DFT results

Crystal, Symmetry, Method, Absolute value of the nuclear quadrupole coupling constant of palladium [MHz], Highest NQR transition frequency for Pd [MHz]
Ti3Mn2Pd, P4/mmm, r2SCAN meta-GGA, 129, 38.6